Computed values

1. hexagonal NbSi2 (space group P6222), Zr-on-Nb substitution: DFT-r2SCAN (remark: not checked against measurements) dissolution energy of Zr with elemental bulk Zr and Nb as reference states 0.18 eV
2. AuAl2 (space group Fm-3m), Hf on Al's site: optB86b-vdW on r2SCAN geometries (remark: not checked against measurements) dissolution energy of Hf with elemental bulk Hf and Al as reference states 0.75 eV
3. RuSi (space group Pm-3m), Ag on Si's site: optB86b-vdW on r2SCAN geometries (remark: not checked against measurements; may not be converged with the cell's size) dissolution energy of Ag with elemental bulk Ag and Si as reference states 2.13 eV
4. orthorhombic TiSi (space group Pnma), Cr at an interstitial site: RPBE on r2SCAN geometries (remark: not checked against measurements) dissolution energy of Cr, referenced to bulk Cr 3.82 eV